- monoclinic ScOF, -1% (001) biaxial strain: DFT (PBEsol) (remark: doubtful) hole effective mass (harmonic mean over directions) 1.885 mₑ
- tetragonal BeFeSi (I4mm, tetragonal): HLE17 calculated electronic band gap 0.2 eV
- orthorhombic SbAl$_2$NAs$_2$ (Imm2, orthorhombic): LAK (remark: doubtful: it includes the strain energy of another functional's geometry) ΔH$_f$ -0.1 eV atom⁻¹
- trigonal RbCrTe$_2$O$_8$ (P$\bar{3}$, trigonal): hybrid DFT (HSE06) volume 18 Å³ per atom
- orthorhombic Au$_2$In (Pnma, orthorhombic), lattice parameters set to Pd$_2$In values: optPBE-vdW electronic DOS in a window of about ±0.4 eV centered on the Fermi energy 0.270 states/eV per atom
- Pt4Se (P-421c): DFT (PBEsol) (remark: doubtful: the average over energy may be far from the value at the Fermi level itself, and can even change the other way) electronic DOS in a window of about ±0.2 eV centered on the Fermi energy 0.493 states/eV per atom
- tetragonal Mg$_2$CoPN$_4$ (I$\bar{4}$2m, tetragonal): DFT (PBEsol) total magnetic moment per atom 0.0 μB/atom
- C11b Cr$_2$Al (I4/mmm, tetragonal), -2% [100] uniaxial strain: DFT (r2SCAN) electronic DOS in a window of about ±0.2 eV centered on the Fermi energy 0.776 states/eV per atom, average electron speed at the Fermi level 3.043 10⁵ m/s, ΔE vs. the undeformed cell 5.106 meV/atom, uniaxial stress σ (positive in tension) -6.733 GPa
- BiSbS4 (P1): evGW@r2SCAN (remark: doubtful: the step to a band edge, which was taken from another method's bands, may not hold here) calculated electronic band gap 1.4 eV
- IrNi5CuAg (Immm): DFT (PBEsol) density ρ 11.59 g/cm3, average nearest-neighbor distance 2.541 angstrom, unit cell dimension a 5.082 angstrom, b lattice parameter 5.222 angstrom, lattice constant c 7.099 angstrom, mean Ag-site bond distance (CN = 12) 2.554 angstrom
- trigonal TiVSn$_2$S$_8$ (P$\bar{3}$m1, trigonal), (0001) plane strained biaxially by -3.6%, remaining dimensions unchanged: HSE06+D3(BJ) calculated electronic band gap 0.0 eV
- Bi2O2Se (I4/mmm), -1.6% uniaxial strain along [100]: revPBE0 calculated electronic band gap 1.8 eV
- orthorhombic LaAu$_2$ (Cmmm, orthorhombic): DFT (r2SCAN) volume 24 Å³ per atom
- rhombohedral Hf$_2$TaMn$_3$ (R$\bar{3}$m, rhombohedral): HSE03 total magnetic moment per atom 1.3 μB/atom
- monoclinic Ni$_4$Sn$_3$In (Cm, monoclinic): SevenNet-0 (machine-learned potential) ΔH$_f$ -0.2 eV atom⁻¹
- rhombohedral Pb$_4$Sn$_3$Te$_7$ (R3m, rhombohedral), -1.2% (0001) biaxial strain: DFT (r2SCAN) volume 33 Å³ per atom